Formula, Symmetry, System, Functional, Remark, Result, experiment
RhCo3Ni2Pt6, I4/mmm, -, DFT (LDA), -, magnetic moment 0.69 μB/atom, -
SnSeO₅, C2/c, under 6 GPa pressure, DSH, -, onset of strong absorption (10 per μm) 6.868 eV; reflectance at 589 nm 7.170 %; refractive index at 589 nm 1.731; extinction coefficient at 589 nm 0.000; refractive index at 193 nm 2.025; extinction coefficient at 193 nm 0.106, -
Ti₄Rh₄Sb₃As, P4̄3m, -, M06-SX, -, calculated band gap 1.66 eV, -
rocksaline MgWN₂, -, -, MACE-MPA-0 (machine-learned potential), -, volume 10.0 Å³/atom, -
MnFe2CoNi, Fmm2, -, hybrid DFT (HSE06), -, density of states within about 0.2 eV of the Fermi level 0.358 states/eV per atom; spin polarisation near the Fermi level -43.39 %; largest spin moment on one atom 3.533 μB, -
intermetallic Zr₂Sn, P6₃/mmc, -, OFR2, -, energy relative to the I4/mcm structure -41.04 meV/atom, -
Sr₂YScCu₄Zn₄, C2/m, -, r2SCAN+rVV10+SOC, -, density of states within about 0.4 eV of the Fermi level 0.707 states/eV per atom, -
intermetallic MoPt₅, P4/mmm, -, DFT (r2SCAN), -, lowest optical phonon at the zone centre (negative if imaginary) 46.85 cm⁻¹, -
L12 PtNi₃, Pm3̄m, "+3% uniaxial deformation along [110], cell otherwise fixed", optPBE-vdW, -, "density of states within about 0.2 eV of the Fermi level 1.702 states/eV per atom; mean Fermi velocity 2.373 10⁵ m/s; spin polarisation near the Fermi level -68.87 %; largest spin moment on one atom 0.718 μB; energy relative to the unstrained cell 9.997 meV/atom; uniaxial stress, positive in tension 8.334 GPa", -
C₄H₁₀O, P1, -, HSE06+D3(BJ), without LO-TO splitting, highest zone-center phonon 3558 cm-1, -
Ga₂CS, I4̄2d, with the lattice vectors of Al₂CS, DFT (r2SCAN), -, hole mass (harmonic mean over directions) 0.351 m_e; shear modulus (Hill average) 74.67 GPa; Young's modulus (Hill average) 189.8 GPa; elastic constant C44 103.2 GPa; transverse speed of sound in a polycrystal 3.856 km/s, -
Zn8SeS3Te4, C2, -, DFT (r2SCAN), -, hole mass (harmonic mean over directions) 0.337 m_e, -
HfTiFe3Sb2, Cm, R3m order, DFT (r2SCAN), -, volume 15.4 Å³/atom, -
intermetallic AuPd₂NiSn₂, P3m1, -, PET-OMat-S (machine-learned potential), -, bulk modulus 123 GPa, -
CuAl₃As₂Te₂, P4̄m2, -, PET-OMat-S (machine-learned potential), -, lowest optical phonon at the zone centre (negative if imaginary) 52.02 cm⁻¹, -
copper cobalt tin telluride (CuCoSnTe₄), Imma, -, PET-OMat-S (machine-learned potential), without LO-TO splitting, highest zone-center phonon 217 cm-1, -
CBrN, R3m, -, PET-MAD-S 1.6+D3(BJ) (machine-learned potential), -, formation energy 0.36 eV/atom, CBrN (Pmmn): formation enthalpy 33.58 kcal/mol (298 K)
HfWV2C4, C2/m, -, r2SCAN+D3(BJ), -, volume 10.0 Å³/atom, -
intermetallic Ru₃Ni₂Al₅, P2/m, -, PET-OMat-S (machine-learned potential), -, formation energy -0.70 eV/atom, -
calcium bismuth zirconium oxide (CaBi₂ZrO₆), R3, under 8 GPa pressure, DFT-PBEsol, -, volume 13.7 Å³/atom, -
Mn₄NiC₂As, P6̄m2, -, DFT (LDA), -, density of states within about 0.2 eV of the Fermi level 0.836 states/eV per atom; spin polarisation near the Fermi level 1.35 %; largest spin moment on one atom 1.866 μB, -
Ir2CoRuSi2, P3m1, -, HISS, -, calculated band gap 0.00 eV, -
palladium platinum silicide (PdPt₂Si₄), R3̄m, ε_biax = -1.6% in the (0001) plane, DFT-PBEsol, -, "density of states within about 0.2 eV of the Fermi level 0.338 states/eV per atom; energy relative to the unstrained cell 8.143 meV/atom; mean in-plane stress, positive in tension -5.202 GPa", -
TiSHBr, R3m, -, DSH, -, calculated smallest direct gap 2.503 eV; median energy of the optical transitions 5.424 eV, -